HSE06 ΔSCF on r2SCAN geometries run on m-HfO2, La–vacancy complex (La_Hf–V_O), charge +1, on the O site with 3 Hf at 2.04 to 2.14 Å, atom: Hf with 6 O at 2.02 to 2.15 Å, 2.3 Å from the defect (remark: such values missed their lab check, which had only other elements; the frozen core may make Hf's shifts 10 to 20% too large) finished: change in hafnium 4f binding energy from its perfect-crystal value = 0.49 eV
PBEsol ΔSCF on HSE06 geometries run on m-phase HfO2(001) on an amorphous SiO2 layer, Hf atom (bonded to 5 O at 2.02 to 2.44 Å and 1 Hf at 3.73 Å; 2.1 Å from the defect's centre; 1.5 Å into the monoclinic HfO2 from the interface) at an O vacancy (charge -2; 1.8 Å into the monoclinic HfO2 from the interface) in a stack (remark: atoms' shifts narrowly missed their lab check; one small model of the interface; a final state kept from drawing electrons into an empty level; the frozen core made Hf's shifts 21% too large in test molecules) finished: Hf 4f CLS vs. the same atom with the defect absent = -1.59 eV, Hf 4f core-level shift in the initial-state approximation, with respect to the same atom in the absence of the defect = -0.76 eV, Hf 4f ΔBE, final-state part (with defect minus without, same atom) = -0.83 eV